Computed values

Na5Cl3Br2 (space group #71)
functional: HSE06@PBE
theoretical band gap: 5.49 eV

Li2O (space group Fm-3m)
functional: GW (G0W0@PBE)
theoretical band gap: 7.37 eV
observed: band gap 8.0 eV (single crystal)

Sn2GeTe3 (space group P-3m1), +1.8% shear strain between [1-100] and [11-20]
functional: rSCAN
theoretical band gap: 0.20 eV

In3GaN4 (space group #6), uniaxial strain ε = -0.8% along [010]
functional: GGA-PBEsol
theoretical band gap: 0.00 eV

zirconium orthogermanate (space group #119), under 4 GPa pressure
functional: HSE06@PBE
theoretical band gap: 4.84 eV

Co3NiSi8 (space group #166), ε_biax = +1% in the (10-10) plane
functional: GGA-PBE
theoretical band gap: 0.00 eV

2H-LiNbS2, under 2 GPa pressure
functional: GGA-PBE
theoretical band gap: 0.70 eV

PtZrTiS6, sheet, +0.75% biaxial strain in its plane
functional: GLLB-SC
theoretical band gap: 1.78 eV